First-principles data

| Formula | System | Functional | Remark | Result |
|---|---|---|---|---|
| fluorinated α-Al2O3(0001), with 15.3 F per nm² | ligand transfer F* + SiBr4 → Br* + SiFBr3, which hands Br to a top Al atom (originally bonded to 3 O and 3 F), 1.37 nm² cell | ωB97M-V//r²SCAN+rVV10 | r2SCAN+rVV10 missed its lab check on barriers; a higher saddle may lie on the way; a surface atom is also pulled from its site | activation energy E$_a$, referenced to the adsorbed state 3.16 eV; transition-state energy relative to the separated reactants 2.77 eV; reverse activation energy from the adsorbed products 1.01 eV; highest overall barrier between any state and a later state, with the desorption step counted 3.16 eV |
| α-AlF$_3$(01$\bar{1}$2) plus one AlF$_3$ unit | ligand transfer F* + AlCl3 → Cl* + AlFCl2, which hands Cl to the added Al atom (originally bonded to 5 F), 1.92 nm² cell | r²SCAN+rVV10 | this method missed its lab check on barriers; a higher saddle may lie on the way; a lower path may exist; the barrier may be largely the molecule's release from another site | activation energy E$_a$, referenced to the adsorbed state 1.98 eV; transition-state energy relative to the separated reactants -0.56 eV; reverse activation energy from the adsorbed products 0.97 eV |
| dimerized Ge(100)-(2×1) with one terminal Ge-H bond per dimer atom | etch step (*Ge)Ge(OH)3 + HF(g) → *GeH + GeF(OH)3(g) (HF breaking the last Ge-Ge back bond; once the site has reacted with 2 H2O), 1.28 nm² cell | HSE06-D3(BJ)//r²SCAN+rVV10 | r2SCAN+rVV10 missed its lab check on barriers | forward barrier from the adsorbed state 2.07 eV; transition-state energy relative to the separated reactants 1.54 eV |
| a-HfO$_2$ surface, OH coverage 6.7 nm⁻² | reaction O-Hf(C5H5)(NMe2)2* + H2O → O-Hf(C5H5)(NMe2)(OH)* + HNMe2 (co-reactant's ligand exchange; following O-H* + HfCp(NMe2)3 → O-Hf(C5H5)(NMe2)2* + HNMe2; the grafted Hf is bonded to one O and one OH of the surface), 1.19 nm² cell | HSE06-D3(BJ)//r²SCAN+rVV10 | r2SCAN+rVV10 missed its lab check on barriers; a higher saddle may lie on the way; one patch of a glass that a learned potential made; the barrier may be largely the molecule's release from another site | E$_a$ (relative to the adsorbed state) 0.76 eV; transition-state energy relative to the separated reactants -0.05 eV; reverse activation energy from the adsorbed products 1.51 eV |
| bare GaP(110) | reaction As(CH3)3(g) → As(CH3)2* + CH3* (dissociative adsorption; As(CH3)2 goes to the P atom and CH3 to the Ga atom) at two bonded surface atoms (bare Ga and bare P), 1.25 nm² cell | rev-vdW-DF2//r²SCAN+rVV10 | r2SCAN+rVV10 missed its lab check on barriers; a higher saddle may lie on the way | forward barrier from the adsorbed state 2.32 eV; transition-state energy relative to the separated reactants 1.23 eV; barrier ΔE‡ to the back reaction 2.36 eV |
| bare InP(110) | reaction ZnEt2 → ZnEt* + Et* (dissociative adsorption), 1.47 nm² cell | r²SCAN+rVV10 | this method missed its lab check on barriers | E$_a$ (relative to the adsorbed state) 0.28 eV; transition-state energy relative to the separated reactants -0.91 eV; ΔE‡_rev 0.54 eV; overall reaction barrier, maximum energy rise from any state to a subsequent state 0.28 eV |
| Si(001)-(2×1):H surface, apart from the reacting sites | reaction SiH3* → SiH* + H2(g) (elimination from an adsorbed fragment; the group's H leaves with one of its own H atoms) at the two atoms of one dimer (Si-SiH3 and Si-H), 2.36 nm² cell | ωB97M-V//r²SCAN+rVV10 with a CCSD(T) cluster correction | not checked against measurements | E$_a$, largest rise from a local minimum to a saddle point 2.29 eV; reverse reaction barrier, largest minimum-to-saddle-point rise 0.17 eV |
| β-Si$_3$N$_4$(0001) functionalized with 6.0 NH$_2$ and 6.0 NH per square nanometer | reaction N-SiH2(SiH3)* + NH3 → N-SiH2(NH2)* + SiH4 (co-reactant's ligand exchange; following N-H* + Si3H8 → N-SiH2(SiH3)* + SiH4; the grafted Si is bonded to one NH of the surface), 1.50 nm² cell | r²SCAN+rVV10 | this method missed its lab check on barriers | forward barrier from the adsorbed state 1.18 eV; transition-state energy relative to the separated reactants 0.82 eV; reverse activation energy relative to the adsorbed products 1.60 eV; overall barrier height including desorption, max(E$_j$ − E$_i$) over all states i and later states j 1.18 eV |
| α-cristobalite SiO$_2$(101) with a single-silanol density of 4.9 nm⁻² | reaction O-SiH2(NEt2)* + N2H4 → O-SiH2(NHNH2)* + HNEt2 (co-reactant's ligand exchange; following O-H* + SiH2(NEt2)2 → O-SiH2(NEt2)* + HNEt2; the grafted Si is bonded to one O of the surface), 1.63 nm² cell | r²SCAN+rVV10 | this method missed its lab check on barriers; a higher saddle may lie on the way | forward barrier from the adsorbed state 0.72 eV; transition-state energy relative to the separated reactants -0.18 eV; overall barrier height including desorption, max(E$_j$ − E$_i$) over all states i and later states j 0.99 eV |
| Si0.5Ge0.5(100)-(2×1), with one H on each dimer atom | etch step (*Ge)2(*SiH)Ge• + SF4(g) → (*Ge)2(*SiH)GeF + SF3(g) (the dangling bond taking F from SF4), 1.22 nm² cell | r²SCAN+rVV10 | this method missed its lab check on barriers; one random arrangement of the alloy; semilocal DFT tends to lower or remove radicals' barriers | forward barrier from the adsorbed state 0.48 eV; transition-state energy relative to the separated reactants -0.04 eV; reverse activation energy relative to the adsorbed products 1.13 eV; maximum energy increase from any state to any later state along the reaction path, counting desorption 0.48 eV |
| otherwise clean GaAs(001)-β2(2×4) surface | reaction PH3(g) + CH3* → PH2* + CH4(g) (exchange with a surface group; the molecule's H atom bonds to the surface group's C atom, and the rest of the molecule stays on the surface) at a surface Ga atom at the trench's edge, a neighbouring As bears H, 2.55 nm² cell | HSE06-D3(BJ)//r²SCAN+rVV10 | not checked against measurements | E$_a$ (relative to the adsorbed state) 1.39 eV; transition-state energy relative to the separated reactants 0.43 eV; reverse activation energy from the adsorbed products 0.99 eV |
| HfF$_4$ (100) surface | ligand transfer F* + GaCl3 → Cl* + GaFCl2, which hands Cl to a top Hf atom (originally bonded to 6 F), 1.52 nm² cell | rev-vdW-DF2//r²SCAN+rVV10 | r2SCAN+rVV10 missed its lab check on barriers; a higher saddle may lie on the way | activation energy E$_a$, referenced to the adsorbed state 0.46 eV; transition-state energy relative to the separated reactants -0.52 eV; reverse activation energy from the adsorbed products 0.05 eV; highest overall barrier between any state and a later state, with the desorption step counted 1.57 eV |
| otherwise H-covered 3C-SiC(001)-2×1 | reaction GeH4(g) → GeH3* + H* (dissociative adsorption) at the two atoms of one dimer (bare Si and bare Si), 1.52 nm² cell | HSE06-D3(BJ)//r²SCAN+rVV10 | r2SCAN+rVV10 missed its lab check on barriers | E$_a$ (relative to the adsorbed state) 0.18 eV; transition-state energy relative to the separated reactants -0.53 eV; ΔE‡_rev 2.95 eV; overall reaction barrier, maximum energy rise from any state to a subsequent state 0.18 eV |
| H-covered (000$\bar{1}$) surface of GaN | reaction AlCH3(g) + H* → AlH(CH3)* (insertion in a surface bond) at a surface N atom, H on three top atoms in four, 1.05 nm² cell | RPBE//r²SCAN+rVV10 | not checked against measurements | E$_a$ (relative to the adsorbed state) 0.79 eV; transition-state energy relative to the separated reactants -0.12 eV; ΔE‡_rev 1.97 eV |
| diamond(100)-(2×1):H, one H on each dimer atom | etch step H(g) → H (on its neighbour C), with the surface's C-C parted (the first reaction of H• near the C-C back bond of (*C)2(*CH)CH), 1.01 nm² cell | HSE06-D3(BJ)//r²SCAN+rVV10 | this method missed its lab check on barriers; another bond may react more easily; semilocal DFT tends to lower or remove radicals' barriers | activation energy E$_a$, referenced to the adsorbed state 1.59 eV; transition-state energy relative to the separated reactants 1.58 eV; activation barrier in the reverse direction 0.84 eV; overall activation energy, taken as the largest climb from any state to a later one 1.59 eV |
| clean GaAs (110) | reaction PH3(g) → PH2* + H* (dissociative adsorption; PH2 goes to the Ga atom and H to the Bi atom) at two bonded surface atoms (bare Ga and bare Bi), 1.35 nm² cell | r²SCAN+rVV10 | this method missed its lab check on barriers; a higher saddle may lie on the way | E$_a$ (relative to the adsorbed state) 1.62 eV; transition-state energy relative to the separated reactants 0.82 eV; ΔE‡_rev 0.73 eV |
| clean m-ZrO$_2$ ($\bar{1}$11) surface | etch step ClF3(g) → ClF2 (on 1 O) + F (on 1 Zr) (ClF3 breaking its Cl-F bond), 1.33 nm² cell | RPBE//r²SCAN+rVV10 | not checked against measurements; a barrierless path may exist; other bonds change too | barrier height above the first point on the reaction path 0.05 eV; transition-state energy relative to the separated reactants -0.61 eV; backward activation energy E$_a$,b 0.16 eV; effective barrier (largest energy rise from an earlier to a later state along the pathway) 0.05 eV |
| amorphous Si$_2$N$_2$O surface with 1.7 NH$_2$/nm², 3.4 OH/nm² and 3.4 NH/nm² | etch step (*N)(*O)2Si(NH2) + HF(g) + NH3(g) → (*N)(*O)2SiF + NH3(g) + NH3(g) (HF replacing NH2, with NH3 as the proton's relay), at the Si that starts bonded to O at 1.63, O at 1.64, N at 1.71 and N at 1.72 Å, whose 1.71 Å bond breaks, 1.18 nm² cell | rev-vdW-DF2//r²SCAN+rVV10 | r2SCAN+rVV10 missed its lab check on barriers; a higher saddle may lie on the way; a proton is already shared or passed in the adsorbed state; its edge-sharing tetrahedra may be unusually reactive; one patch of a glass that a learned potential made; one site of one small amorphous model; other bonds change too; the saddle covers only a later part of the step; the saddle may be that of another motion; the surface is metastable, as it has a lower form | forward barrier from the adsorbed state 0.43 eV |
| bixbyite-structure In$_2$O$_3$(111) surface hydroxylated with 3.4 bridge-bonded OH per nm² | reaction O-H* + O-InMe(dmp)* → (O)2In(dmp)* + CH4 (later ligand exchange; following O-H* + InMe2(dmp) → O-InMe(dmp)* + CH4; the grafted In is bonded to one O and one OH of the surface; dmp = 3-dimethylaminopropyl), 1.78 nm² cell | RPBE//r²SCAN+rVV10 | r2SCAN+rVV10 missed its lab check on barriers; a lower path may exist; may be largely strain | E$_a$, largest rise from a local minimum to a saddle point 1.52 eV; reverse activation barrier with an intermediate as starting state 1.09 eV |
| sphalerite-type ZnS(110), clean surface | etch step (*F)(*S)(*SH)ZnF → the surface without it + ZnF2(g) (ZnF2 leaving; once the site has reacted with 2 HF), 1.22 nm² cell | ωB97M-V//r²SCAN+rVV10 | not checked against measurements; no saddle was found | activation energy 1.55 eV |
| a-La$_2$Si$_2$O$_7$ | reaction La-O + NH3 → La-NH2 + H-O of one molecule with one La-O bond, at one 2.43 Å bond picked as typical, with the attacked La bonded to 8 O, and the leaving O to 1 Si and 2 La at angles of 108° and 157° to the bond | PBE0-D3(BJ) on r²SCAN+rVV10 geometries | barely checked against measurements; a learned potential made the glass; other bonds change too; probably about 0.2 eV too low, to judge by coupled cluster on molecules; the search is unsure in glasses with a metal; a higher saddle may lie on the way | ΔE‡ relative to the molecule's lowest minimum beside the bond 0.44 eV |
| Ge(001)-(2×1):H surface, apart from the reacting sites | reaction SiH3Cl(g) → SiH3* + Cl* (dissociative adsorption; SiH3 goes to the Ge atom and Cl to the Sn atom) at the two atoms of one dimer (bare Ge and bare Sn), 2.56 nm² cell | HSE06-D3(BJ)//r²SCAN+rVV10 | r2SCAN+rVV10 missed its lab check on barriers; a lower path may exist | E$_a$ (relative to the adsorbed state) 0.73 eV; transition-state energy relative to the separated reactants 0.10 eV; ΔE‡_rev 1.70 eV; overall reaction barrier, maximum energy rise from any state to a subsequent state 0.73 eV |
| bare Ag(111) surface | reaction TiCl4 → TiCl3* + Cl* (dissociative adsorption), 1.15 nm² cell | rev-vdW-DF2//r²SCAN+rVV10 | r2SCAN+rVV10 missed its lab check on barriers; a structure isn't fully relaxed | E$_a$ (relative to the adsorbed state) 0.46 eV; transition-state energy relative to the separated reactants -0.02 eV; ΔE‡_rev 0.10 eV; overall reaction barrier, maximum energy rise from any state to a subsequent state 0.46 eV |
| H-covered InN(000-1) | reaction AlCH3(g) + H* → AlH(CH3)* (insertion in a surface bond) at a surface N atom, H on three top atoms in four, 1.30 nm² cell | HSE06-D3(BJ)//r²SCAN+rVV10 | not checked against measurements | E$_a$ (relative to the adsorbed state) 2.02 eV; transition-state energy relative to the separated reactants -0.68 eV; ΔE‡_rev 2.14 eV |